We ran r2SCAN+rVV10 on a capacitor at V = 0 (film: wurtzite Al₀.₆₇Sc₀.₃₃N (0001), both electrodes: IrAl (001) with Al termination) (8 cation planes thick, ordered alloy with zigzag chains of the rarer cation, CsCl-type IrAl strained to fit the film, abrupt single-domain model) (remark: not checked against measurements) and found that its lower principal strain of the electrode to fit the film (positive if tensile) is -5.7 % and its higher principal strain of the electrode to fit the film (positive if tensile) is -1.6 %.
We ran r2SCAN+rVV10 on a shorted capacitor of wurtzite GaN (0001) between Ta-ended TaN(111) electrodes (8 cation planes thick, rock-salt TaN strained to fit the film, single domain) (remark: not checked against measurements) and found that its lower principal strain of the electrode to fit the film (positive if tensile) is 2.5 % and its higher principal strain of the electrode to fit the film (positive if tensile) is 2.5 %.
We ran r2SCAN+rVV10 on an orthorhombic (Pca2_1) ZrO₂(001) ferroelectric capacitor with B-terminated ZrB₂(0001) electrodes at zero bias (8 cation planes thick, AlB2-type ZrB2 strained to fit the film, abrupt single-domain model, polarization counted from cubic fluorite) (remark: not checked against measurements) and found that its lower principal strain of the electrode to fit the film (positive if tensile) is -4.1 % and its higher principal strain of the electrode to fit the film (positive if tensile) is -3.9 %.
We ran r2SCAN+rVV10 on a tetragonal BaTiO₃(001) thin film (space group P4mm) with palladium (001) top and bottom electrodes shorted together (16 cation planes thick, ending in TiO2 below and BaO above, fcc Pd strained to fit the film, abrupt single-domain model) (remark: not checked against measurements) and found that its lower principal strain of the electrode to fit the film (positive if tensile) is 1.7 % and its higher principal strain of the electrode to fit the film (positive if tensile) is 1.7 %.
We ran r2SCAN+rVV10 on a short-circuited Pt(111)/wurtzite Al₀.₆₇Sc₀.₃₃N(0001)/Pt(111) capacitor (6 cation planes thick, ordered alloy with zigzag chains of the rarer cation, fcc Pt strained to fit the film, abrupt single-domain model) (remark: not checked against measurements) and found that its lower principal strain of the electrode to fit the film (positive if tensile) is 1.3 % and its higher principal strain of the electrode to fit the film (positive if tensile) is 1.8 %.
When (001)-oriented polar orthorhombic ZrO₂ (space group Pca2_1) between short-circuited (111)-oriented rhodium electrodes (8 cation planes thick, fcc Rh strained to fit the film, abrupt single-domain model, polarization counted from cubic fluorite) is calculated with r2SCAN+rVV10 (remark: not checked against measurements), the lower principal strain of the electrode to fit the film (positive if tensile) is -5.0 % and the higher principal strain of the electrode to fit the film (positive if tensile) is 3.8 %.
We ran r2SCAN+rVV10 on a wurtzite-phase Al₀.₆₇Sc₀.₃₃N(0001) capacitor with NbO₂-terminated SrNbO₃(001) top and bottom electrodes shorted together (8 cation planes thick, ordered alloy with zigzag chains of the rarer cation, cubic perovskite SrNbO3 strained to fit the film, abrupt single-domain model) (remark: not checked against measurements) and found that its lower principal strain of the electrode to fit the film (positive if tensile) is -1.0 % and its higher principal strain of the electrode to fit the film (positive if tensile) is 3.4 %.
We ran r2SCAN+rVV10 on a shorted capacitor of tetragonal (P4mm) PbTiO3 (001) between Pt(001) electrodes (17 cation planes thick, ending in TiO2, fcc Pt strained to fit the film, abrupt single-domain model) (remark: not checked against measurements) and found that its lower principal strain of the electrode to fit the film (positive if tensile) is -1.4 % and its higher principal strain of the electrode to fit the film (positive if tensile) is -1.4 %.
When a shorted capacitor of polar (Pca21) Hf0.5Zr0.5O2 (001) between Mo(110) electrodes (8 cation planes thick, ordered alloy, at +1% biaxial strain, bcc Mo strained to fit the film, abrupt single-domain model, polarization counted from cubic fluorite) is calculated with r2SCAN+rVV10 (remark: not checked against measurements), the lower principal strain of the electrode to fit the film (positive if tensile) is 1.7 % and the higher principal strain of the electrode to fit the film (positive if tensile) is 3.6 %.
We ran r2SCAN+rVV10 on a shorted capacitor of polar (Pca21) ZrO2 (001) between Ti-ended TiN(111) electrodes (4 cation planes thick, rock-salt TiN strained to fit the film, abrupt single-domain model, polarization counted from cubic fluorite) (remark: not checked against measurements) and found that its lower principal strain of the electrode to fit the film (positive if tensile) is 1.7 % and its higher principal strain of the electrode to fit the film (positive if tensile) is 1.9 %.
When a tetragonal PbTiO₃(001) thin film (space group P4mm) with vanadium (001) top and bottom electrodes shorted together (17 cation planes thick, ending in PbO, bcc V strained to fit the film, abrupt single-domain model) is calculated with r2SCAN+rVV10 (remark: not checked against measurements), the lower principal strain of the electrode to fit the film (positive if tensile) is -7.9 % and the higher principal strain of the electrode to fit the film (positive if tensile) is -7.9 %.
When a tetragonal BaTiO₃(001) thin film (space group P4mm) with platinum (001) top and bottom electrodes shorted together (16 cation planes thick, ending in TiO2 below and BaO above, fcc Pt strained to fit the film, abrupt single-domain model) is calculated with r2SCAN+rVV10 (remark: not checked against measurements), the lower principal strain of the electrode to fit the film (positive if tensile) is 0.8 % and the higher principal strain of the electrode to fit the film (positive if tensile) is 0.8 %.
We ran r2SCAN+rVV10 on a tetragonal BaTiO₃(001) thin film (space group P4mm) with aluminum (001) top and bottom electrodes shorted together (16 cation planes thick, ending in TiO2 below and BaO above, fcc Al strained to fit the film, abrupt single-domain model) (remark: not checked against measurements) and found that its lower principal strain of the electrode to fit the film (positive if tensile) is -0.5 % and its higher principal strain of the electrode to fit the film (positive if tensile) is -0.5 %.
When the short-circuited Cu/o-Hf₀.₅Zr₀.₅O₂/Cu heterostructure (polar Pca2_1 phase, all layers (001)-oriented) (8 cation planes thick, ordered alloy, fcc Cu strained to fit the film, abrupt single-domain model, polarization counted from cubic fluorite) is calculated with r2SCAN+rVV10 (remark: not checked against measurements), the lower principal strain of the electrode to fit the film (positive if tensile) is -0.2 % and the higher principal strain of the electrode to fit the film (positive if tensile) is 3.9 %.
We ran r2SCAN+rVV10 on an orthorhombic (Pca2_1) HfO₂(001) ferroelectric capacitor with N-terminated TaN(111) electrodes at zero bias (8 cation planes thick, rock-salt TaN strained to fit the film, abrupt single-domain model, polarization counted from cubic fluorite) (remark: not checked against measurements) and found that its lower principal strain of the electrode to fit the film (positive if tensile) is -3.1 % and its higher principal strain of the electrode to fit the film (positive if tensile) is -2.8 %.